compound & space group & functional & average DOS within approximately ±0.4 eV of the Fermi level [states/eV per atom] \\
\hline
TiRuNi$_{2}$Si$_{8}$ & Cmmm & DFT-PBE & 0.323 \\